Computed values

formula & space group & case & measured & theory & remark & result \\
\hline
LiFeAs & P4/nmm, No. 129 & +0.5% [001] uniaxial strain & - & DFT (PBEsol) & - & net magnetization 0.1 Bohr magnetons per atom \\
Nb$_{2}$CN & Pm, No. 6 & (100) biaxial strain, ε = -2% & - & DFT (PBEsol) & - & average volume per atom 11 A^3/atom \\
PtAgCuAl & Pmmm & +3.6% uniaxial strain along [001] & - & EAM (force field) & doubtful: it relaxed to a cell whose proportions differ from the given one's by over 8% & average volume per atom 15 A^3/atom \\
4H-SiC & - & +2.4% [1$\bar{1}$00] uniaxial strain & unstrained SiC (cubic, F-43m): smallest direct gap = 6.0 eV (300 K) & GW (G₀W₀@PBE) & - & calculated minimum direct band gap 4.177 eV \\
Pt$_{3}$PdSi$_{4}$ & Pm, No. 6 & +0.75% [100] uniaxial strain & - & PET-OMAD-S (machine-learned potential) & - & average volume per atom 15 A^3/atom \\
InAl$_{2}$P$_{3}$ & I$\bar{4}$m2, No. 119 & - & - & GFN1-xTB (tight binding) & - & arithmetic mean of the Voigt and Reuss shear moduli 31.31 GPa; E$_{VRH}$ 81.80 GPa; elastic constant C$_{11}$ 118.7 GPa; elastic constant C$_{12}$ 37.09 GPa; elastic constant C$_{13}$ 56.94 GPa; elastic constant C$_{33}$ 93.81 GPa \\
LaYAl$_{2}$O$_{6}$ & P4/mmm, No. 123 & under an applied pressure of 10 GPa & - & DFT (PBEsol) & - & calculated VBM–CBM gap 3.1 eV \\
PbHfH$_{6}$ & C2/m, No. 12 & cell parameters taken from CaHfH$_{6}$ & - & DFT-LDA & - & DOS near E$_{F}$ (about ±0.2 eV) 0.104 states/eV per atom \\
Al2AsP & P-4m2 & -1.5% uniaxial strain along [110], other dimensions held & - & DFT (PBE) & - & static dielectric constant κ 11 \\
Be$_{3}$CdO$_{4}$ & Pm, No. 6 & cell parameters taken from Be$_{3}$ZnO$_{4}$ & - & DFT (PBEsol) & - & lowest q = 0 optical phonon frequency ν$_{opt}$ (minus sign if imaginary) 111.5 cm^-1; mean clamped-ion dielectric constant 3.869; static refractive index n(0) averaged over directions 1.967 \\
Sc$_{2}$S$_{2}$Se & I$\bar{4}$m2, No. 119 & - & - & SevenNet-0 (machine-learned potential) & doubtful: the cell is unstable against strain in DFT & elastic constant C$_{11}$ 88.27 GPa; elastic constant C$_{12}$ 41.49 GPa; elastic constant C$_{13}$ 48.87 GPa; elastic constant C$_{33}$ 124.9 GPa; elastic constant C$_{44}$ -11.04 GPa \\
Ba$_{2}$OI$_{2}$ & Ibam, No. 72 & - & - & DFT (PBE) & - & average volume per atom 38 A^3/atom \\